Calculated properties

When KTiF5 (space group P6_3/mmc, hexagonal) is calculated with DFT-PBE, the net moment is 0.00 μB/atom.
When Rb2CaFe(CN)6 (space group Fm-3m, cubic) is calculated with DFT (r2SCAN), the net moment is 0.00 μB/atom.
When Li5Mn4Sb4 (space group P4mm, tetragonal) is calculated with DFT (r2SCAN), the net moment is 0.00 μB/atom.
We ran DFT (r2SCAN) on ScPd2 (space group Immm, orthorhombic) and found that its net moment is 0.00 μB/atom.
We ran DFT (r2SCAN) on Rb3Au3Bi2 (space group R-3m, rhombohedral) and found that its net moment is 0.00 μB/atom.
When Ba4Al5Si3 (space group P-6m2) is calculated with DFT (r2SCAN), the net moment is 0.00 μB/atom.
When niobium tetratelluride (NbTe4) (space group P4/mcc, tetragonal) is calculated with DFT (r2SCAN), the net moment is 0.00 μB/atom.
When FeAsO4 (space group P21/c) is calculated with r2SCAN+U, the net moment is 0.00 μB/atom.
When C5H4OS2 (space group P2_1, monoclinic) is calculated with r2SCAN+D4, the net moment is 0.00 μB/atom.
When NaLiMg3Sn2 (space group C2/m, monoclinic) is calculated with DFT (r2SCAN), the net moment is 0.00 μB/atom.
We ran r2SCAN+rVV10 on CsGaSnTe4 (space group P4/nbm, tetragonal) and found that its net moment is 0.00 μB/atom.
We ran DFT (r2SCAN) on Mn3NiZnGa (space group Immm, orthorhombic) and found that its net moment is 2.02 μB/atom.